transition-state theory on r²SCAN+rVV10 predicts that the reaction C8H17S* + H2 → OctSH + H* at a full inhibitor layer of 1-octanethiol (bound by OctSH → C8H17S* + ½ H2; 5.6 per nm²) on bare TiN(100) (1.78 nm² cell, gas at 10 Pa) (remark: this method missed its lab check on layers' densities and losses) has an Arrhenius desorption energy E$_{des}$ of the gaseous product, T = 250 °C of 1.48 eV, a log10 of the prefactor of desorption of the gaseous product in s⁻¹ at 250 °C of 21.0 and a log10(k$_{des}$/s⁻¹) of the gaseous product at 250 °C of 6.8. transition-state theory on optB88-vdW//r²SCAN+rVV10 gives bis(acetylacetonato)dioxomolybdenum adsorbed on a full inhibitor layer of bis(dimethylamino)dimethylsilane (bound by SiMe2(NMe2)2 → SiC4H12N* + C2H6N*; 1.3 per nm²), less one molecule per cell, on bare tungsten(110) (slab cell with a surface area of 1.48 nm²) (remark: not checked against measurements; with estimated vibrations) an Arrhenius activation energy of molecular desorption at 250 °C of 5.45 eV, a log10 of the molecular desorption rate constant in s⁻¹ at 150 °C of -42.1, a log10 of the molecular desorption rate constant in s⁻¹ at 250 °C of -29.6 and a log10 of the molecular desorption rate constant in s⁻¹ at 350 °C of -21.2. r²SCAN+rVV10 gives the reaction Ru(EtCp)(dmpd) → C14H19Ru* + H* (by C-H scission; Ru(EtCp)(dmpd) = (2,4-dimethylpentadienyl)(ethylcyclopentadienyl)ruthenium) at a full inhibitor layer of ethanol (bound by EtOH → C2H5O* + ½ H2; 5.7 per nm²), less one molecule per cell, on bare ruthenium(0001) (slab cell with a surface area of 1.57 nm²) (remark: not checked against measurements; the inhibitors move aside, over an unknown barrier) a transition-state energy relative to the separated reactants of 0.71 eV, an E$_{TS}$ − E$_{IS}$, with the adsorbed state as initial state (IS) of 1.36 eV, an inhibitor-induced shift in transition-state energy (inhibited minus uninhibited surface, each at its best site) of 2.36 eV and a reaction energy to the adsorbed products, relative to the separated reactants of -0.21 eV. rev-vdW-DF2//r²SCAN+rVV10 gives the reaction Ru(dmbd)(CO)3 → Ru(dmbd)(CO)2* + CO (Ru(dmbd)(CO)3 = tricarbonyl(2,3-dimethylbutadiene)ruthenium) on Si(110), with one H on each top Si atom (1.25 nm² cell) (remark: r2SCAN+rVV10 missed its lab check on barriers) an E$_{TS}$ − E$_{IS}$, with the adsorbed state as initial state (IS) of 1.61 eV and a transition-state energy relative to the separated reactants of 1.17 eV. rev-vdW-DF2//r²SCAN+rVV10 gives tris(cyclopentadienyl)lanthanum adsorbed on a full inhibitor layer of butanethiol (bound by BuSH + OH* → C4H9S* + H2O; 3.3 per nm²), less one molecule per cell, on non-crystalline HfO$_{2}$ with 6.7 surface OH groups per square nanometer (slab cell with a surface area of 1.19 nm²) (remark: not checked against measurements; one patch of a glass that a learned potential made) a molecular ΔE$_{ads}$ (negative for binding) of -1.30 eV. optB88-vdW//r²SCAN+rVV10 gives the reaction Ru(EtCp)2 → C14H17Ru* + H* (by C-H scission; Ru(EtCp)2 = bis(ethylcyclopentadienyl)ruthenium) at a full inhibitor layer of (dimethylamino)dimethyl(octyl)silane (bound by SiMe2(nOct)(NMe2) → SiC12H28N* + ½ H2; 1.3 per nm²), less one molecule per cell, on bare copper(111) (slab cell with a surface area of 1.48 nm²) (remark: not checked against measurements) a transition-state energy relative to the separated reactants of 0.19 eV, an E$_{TS}$ − E$_{IS}$, with the adsorbed state as initial state (IS) of 1.76 eV, an inhibitor-induced shift in transition-state energy (inhibited minus uninhibited surface, each at its best site) of 0.01 eV and a reaction energy to the adsorbed products, relative to the separated reactants of -0.90 eV. transition-state theory on ωB97M-V//r²SCAN+rVV10 predicts that the reaction MoOF3* + H2 → MoHF3(OH)* on O-MoOF$_{3}$*-bearing amorphous Al$_{2}$O$_{3}$ surface with 7.2 OH per nm², made by O-H* + MoOF$_{4}$ → O-MoOF$_{3}$* + HF (surface cell area 1.11 nm², p = 10 Pa) (remark: not checked against measurements; a lower path may exist; one patch of a glass that a learned potential made; the slab has a lower form; with estimated vibrations) has a log10[k(250 °C)/s⁻¹] for the adsorbed precursor state reacting of -11.0. transition-state theory on optB88-vdW//r²SCAN+rVV10 predicts that the reaction MoF6 → MoF5* + F* at a full inhibitor layer of 3-hexyne (bound by hexyne → C6H9* + ½ H2; 3.3 per nm²) on bare molybdenum(110) (surface cell area 1.54 nm², p = 10 Pa) (remark: not checked against measurements; from a constrained structure, not a true saddle; the adsorbed precursor is ionized, so this holds only at about one per cell; the product can fall back, so it assumes a further step that takes 1 s; the rate leaves out the wait in a deeper state, so may be far too fast; the top may be a constrained point on the way into the layer; with estimated vibrations) has a log10 of the site-normalised net rate (s⁻¹) at 250 °C, parallel reactions not considered of 2.7, a log10 of the site-normalised net rate (s⁻¹) at 400 °C, parallel reactions not considered of 0.6 and a log10 of the site-normalised net rate (s⁻¹) at 550 °C, parallel reactions not considered of -1.7.